Computed values

Within HSE06 on r2SCAN geometries, an In atom (bonded to 6 O; 3.28 Å from the defect) at interstitial H (charge -1; as H on metal; nearest metals In at 1.9 Å, Zn at 1.9 Å, Zn at 2.5 Å, In at 3.2 Å and In at 3.3 Å) in InGaZnO4 quenched into the amorphous state at 3 K ps⁻¹ (remark: such values missed their lab check, which had only other elements; a learned potential made the glass; usually not the lowest form at this charge; includes a lasting rearrangement of the glass) is found to have a QCC C_Q for In-115 of -332 MHz. Within LAK on r2SCAN geometries, an In atom (bonded to 5 O at 2.05 to 2.18 Å) in amorphous In-Zn mixed oxide with a molar In-to-Zn ratio of 5:1 (no defects, quench #2) (remark: such values missed their lab check, which had only other elements; a learned potential made the glass) is found to have a QCC C_Q for In-115 of 189 MHz. An In atom (bonded to 6 O; 3.95 Å from the defect) at an O vacancy holding two H (charge 0; as two H on metals; the missing O was bonded to 2 In and 1 Zn; nearest metals In at 2.1 Å, In at 2.1 Å, Zn at 2.2 Å, In at 3.2 Å and Zn at 3.2 Å) in a-InGaZnO (In:Ga:Zn = 5:1:3) was studied in LAK on r2SCAN geometries (remark: such values missed their lab check, which had only other elements; a learned potential made the glass), where its QCC C_Q for In-115 equals 147 MHz. An In atom (bonded to 5 O; 3.20 Å from the defect) at interstitial H (charge -1; as H on metal; nearest metals Ga at 1.6 Å, Ga at 2.0 Å, Ga at 2.8 Å, In at 3.2 Å and In at 3.2 Å) in amorphous In-Ga mixed oxide with a molar In-to-Ga ratio of 1:1 was studied in DFT (r2SCAN) (remark: such values missed their lab check, which had only other elements; a learned potential made the glass; usually not the lowest form at this charge), where its QCC C_Q for In-115 equals -253 MHz and its electric field gradient asymmetry parameter equals 0.06. An In atom (bonded to 6 O; to 5 O without the defect; 3.87 Å from the defect) at an O vacancy (charge 0; the missing O was bonded to 3 In and 1 Ga; nearest metals In at 1.9 Å, In at 2.2 Å, In at 2.5 Å, Ga at 3.1 Å and Ga at 3.5 Å) in amorphous In-Ga mixed oxide with a molar In-to-Ga ratio of 3:1 was studied in HSE06 on r2SCAN geometries (remark: such values missed their lab check, which had only other elements; a learned potential made the glass; it may ionize in a larger cell; includes a lasting rearrangement of the glass; the sign means little, as η is near 1), where its QCC C_Q for In-115 equals 232 MHz. An In atom (bonded to 6 O; 3.37 Å from the defect) at interstitial H (charge -1; as a hydroxyl; nearest metals Ga at 2.7 Å, In at 2.7 Å, In at 2.8 Å, In at 2.9 Å and In at 3.1 Å) in a-InGaZnO (In:Ga:Zn = 2:2:1) was studied in LAK on r2SCAN geometries (remark: such values missed their lab check, which had only other elements; a learned potential made the glass; metals trap two of the electrons, and in HSE06 such forms are almost never as stable as charge +1), where its QCC C_Q for In-115 equals 239 MHz. Within LAK on r2SCAN geometries, an In atom (bonded to 5 O; to 6 O without the defect; 3.95 Å from the defect) at interstitial H (charge -1; as H on metal; nearest metals Zn at 1.6 Å, Zn at 2.0 Å, Ga at 2.5 Å, In at 3.2 Å and In at 3.2 Å) in amorphous In-Ga-Zn oxide (In:Ga:Zn = 4:2:3) (remark: such values missed their lab check, which had only other elements; a learned potential made the glass; usually not the lowest form at this charge) is found to have a QCC C_Q for In-115 of -212 MHz. Within r2SCAN with semicore states, an In atom (bonded to 5 O at 2.10 to 2.24 Å) in a-InGaZnO (In:Ga:Zn = 4:1:1) (no defects, quench #4) (remark: such values missed their lab check, which had only other elements; a learned potential made the glass) is found to have a QCC C_Q for In-115 of 285 MHz. Within LAK on r2SCAN geometries, an In atom (with a share of the trapped electrons; neighbours O at 2.10, 2.11, 2.16 and 2.29 Å; nearest metal In at 3.20 Å; 2.28 Å from the defect) at an O vacancy (charge 0; the missing O was bonded to 3 In; nearest metals In at 1.8 Å, In at 2.3 Å, In at 2.3 Å, In at 3.1 Å and In at 3.6 Å) in amorphous In-Ga-Zn oxide (In:Ga:Zn = 10:1:1) (remark: such values missed their lab check, which had only other elements; a learned potential made the glass; it may ionize in a larger cell) is found to have a QCC C_Q for In-115 of -253 MHz and an electric field gradient asymmetry parameter of 0.18. Within DFT (r2SCAN), an In atom (bonded to 5 O; 2.90 Å from the defect) at interstitial H (charge +1; as a hydroxyl; nearest metals Ga at 2.5 Å, In at 2.6 Å, In at 2.6 Å, Zn at 2.8 Å and In at 2.9 Å) in a-InGaZnO (In:Ga:Zn = 2:1:1) (remark: such values missed their lab check, which had only other elements; a learned potential made the glass) is found to have a QCC C_Q for In-115 of 156 MHz and an electric field gradient asymmetry parameter of 0.33. Within LAK on r2SCAN geometries, an In atom (bonded to 5 O at 2.04 to 2.28 Å) in amorphous In-Ga-Zn oxide (In:Ga:Zn = 5:1:6) (defect-free, quenched sample 3) (remark: such values missed their lab check, which had only other elements; a learned potential made the glass) is found to have a QCC C_Q for In-115 of -252 MHz. An In atom (bonded to 6 O at 2.14 to 2.28 Å) in amorphous In-Zn mixed oxide with a molar In-to-Zn ratio of 1:1 (no defects, quench #4) was studied in DFT (r2SCAN) (remark: such values missed their lab check, which had only other elements; a learned potential made the glass), where its QCC C_Q for In-115 equals 128 MHz and its electric field gradient asymmetry parameter equals 0.52. Within LAK on r2SCAN geometries, an In atom (bonded to 5 O; 2.52 Å from the defect) at an O vacancy holding one H (charge -1; as H on metal; the missing O was bonded to 1 In, 1 Ga and 2 Zn; nearest metals Ga at 1.5 Å, In at 1.9 Å, Zn at 2.2 Å, In at 3.0 Å and In at 3.6 Å) in a-InGaZnO (In:Ga:Zn = 2:1:2) (remark: such values missed their lab check, which had only other elements; a learned potential made the glass; metals trap two of the electrons, and in HSE06 such forms are almost never as stable as charge +1; the sign means little, as η is near 1) is found to have a QCC C_Q for In-115 of -329 MHz. An In atom (bonded to 5 O and 1 H; to 6 O without the defect; 2.08 Å from the defect) at an O vacancy holding one H (charge -1; as H on metal; the missing O was bonded to 3 In and 1 Zn; nearest metals In at 1.7 Å, In at 2.1 Å, In at 2.5 Å, In at 2.7 Å and Zn at 3.7 Å) in a-InGaZnO (In:Ga:Zn = 3:1:2) was studied in HSE06 on r2SCAN geometries (remark: such values missed their lab check, which had only other elements; a learned potential made the glass; it may ionize in a larger cell; metals trap two of the electrons, and in HSE06 such forms are almost never as stable as charge +1), where its QCC C_Q for In-115 equals -183 MHz.